Simulation summary

HSEsol run on tetragonal CMn2Si2Zr2 in No. 139 (remark: doubtful) finished: bulk modulus B = 117 GPa
r2SCAN run on trigonal As2Ba3S8 in No. 164, under biaxial strain of -1.5% in the (0001) plane finished: reciprocal of the direction-averaged inverse hole effective mass = 0.709 m_0, median ħω of optical transitions = 6.501 eV, strain energy Es = 3.448 meV atom⁻¹, mean in-plane stress σ∥ (positive = tensile) = -1.317 GPa
r2SCAN run on Li3AuS2 in R32 finished: theoretical minimum direct band gap = 3.444 eV
WC run on Sc2ZrIn in P4/mmm finished: DOS near EF (about ±0.2 eV) = 0.967 states/eV per atom, mean Fermi speed = 2.943 10⁵ m/s, Hill-averaged shear modulus GH = 42.23 GPa, Hill-averaged Young's modulus = 107.1 GPa, elastic tensor component C11 = 130.8 GPa, elastic tensor component C12 = 32.78 GPa
LDA run on monoclinic Br2HgPb2S2 in No. 12 (remark: doubtful: it includes the strain energy of another functional's geometry) finished: ΔEf = -0.7 eV per atom
EAM (force field) run on monoclinic Co2Fe5Ni5 in No. 12 finished: atomic volume = 11 Å3/atom
PBEsol run on monoclinic CdGeRb2Se4 in No. 5 (remark: doubtful) finished: reciprocal of the direction-averaged inverse hole effective mass = 0.969 m_0
rVV10 run on rhombohedral B4CCl6O in No. 160, shear strain of +3% between the [11-20] and [0001] directions (remark: doubtful: two programs disagree under rVV10) finished: conduction-band effective mass = 2.15 m_0
r2SCAN run on hexagonal AlFeGaTa6 in No. 174, [0001] axis strained uniaxially by +0.5% finished: atomic volume = 17 Å3/atom
r2SCAN run on Cd2Hg2STe3 in R3m finished: unit-cell edge length a = 4.542 Å, cell length c = 44.30 Å, D_calc = 6.551 g/cc, avg. NN distance rNN = 2.733 Å
PBEsol run on monoclinic As3SbTe6 in No. 11, under biaxial strain of +1.2% in the (001) plane (remark: doubtful: it relaxed to a cell whose proportions differ from the given one's by over 8%) finished: reciprocal of the direction-averaged inverse hole effective mass = 0.240 m_0, strain energy Es = 0.953 meV atom⁻¹, mean in-plane stress σ∥ (positive = tensile) = 0.429 GPa
r2SCAN run on rhombohedral Hf3PdPtZr3 in No. 146 finished: unit-cell edge length a = 7.676 Å, cell length c = 9.391 Å, D_calc = 11.54 g/cc, avg. NN distance rNN = 2.770 Å
PBEsol run on rhombohedral FeIn2O6Sn in No. 146 finished: ΔEf = -1.5 eV per atom
r2SCAN run on trigonal MnRh3Sc2 in No. 164 finished: atomic volume = 16 Å3/atom
MACE-MPA-0 (machine-learned potential) run on tetragonal FeIn5Y in No. 123 finished: Hill-averaged shear modulus GH = 35.78 GPa, Hill-averaged Young's modulus = 91.25 GPa, νH = 0.275, isotropic aggregate VP = 3.947 km s⁻¹, S-wave velocity of the polycrystalline material = 2.199 km s⁻¹, θD^el = 256.2 K
r2SCAN run on monoclinic Co2Fe3Mn6Ni in No. 8, ordered, space group Cm, 33% unlike pairs finished: ΔEf = 0.5 eV per atom
r2SCAN run on monoclinic AlLu2O6Sc in No. 12 (remark: without LO-TO splitting) finished: ω_max(Γ) = 738 cm-1
LDA run on cubic Co5Zr in No. 216, [111] axis strained uniaxially by -1.2% finished: strain energy Es = 1.356 meV atom⁻¹, uniaxial normal stress (compression negative) = -3.109 GPa
WC run on CsGaBr6 in P1 (remark: doubtful) finished: conduction-band effective mass = 2.34 m_0
PBEsol run on cubic Al8Cu3Ir in No. 221 finished: DOS near EF (about ±0.4 eV) = 0.393 states/eV per atom
HSE06 run on tetragonal Al5Ni4Ti in No. 123 (remark: doubtful: it includes the strain energy of another functional's geometry) finished: ΔEf = -0.7 eV per atom
r2SCAN run on orthorhombic Mo4TaZr in No. 65 finished: maximum first-shell Ta–neighbour separation r_max = 3.209 Å
r2SCAN run on hexagonal In9Ir2Sr in No. 191, (11-20) in-plane biaxial strain of +2.4%, no out-of-plane cell relaxation finished: DOS near EF (about ±0.4 eV) = 0.277 states/eV per atom, strain energy Es = 12.08 meV atom⁻¹, mean in-plane stress σ∥ (positive = tensile) = 3.124 GPa
TASK run on Cd3Hg2ZnSe6 in P3m1 finished: reciprocal of the direction-averaged inverse hole effective mass = 0.283 m_0
SevenNet-0 (machine-learned potential) run on HfMgTi2P2 in I4mm finished: ΔEf = -0.9 eV per atom
MACE-MPA-0 (machine-learned potential) run on Sr2Ni4GeP3 in Amm2 (remark: without LO-TO splitting) finished: ω_max(Γ) = 299 cm-1
rev-vdW-DF2 run on monoclinic C10H8I2N2Pt in No. 15, at 2 GPa (remark: doubtful) finished: reciprocal of the direction-averaged inverse hole effective mass = 2.177 m_0
MACE-MPA-0 (machine-learned potential) run on LaOs2Ge2 in I4/mmm (remark: without LO-TO splitting) finished: ω_max(Γ) = 227 cm-1
rev-vdW-DF2 run on monoclinic C10H10Cl2N2Pd in No. 12 (remark: doubtful: it includes the strain energy of another functional's geometry) finished: ΔEf = -0.1 eV per atom
LDA run on tetragonal CoLaRuSi2 in No. 119 finished: atomic volume = 16 Å3/atom
PBEsol run on tetragonal Al9Nb4NiRu2 in No. 99 finished: atomic volume = 15 Å3/atom
PBEsol run on Sr2ZrTiO6 in C2/m finished: lowest optical phonon frequency at Γ (imaginary shown as negative) = 60.81 cm-1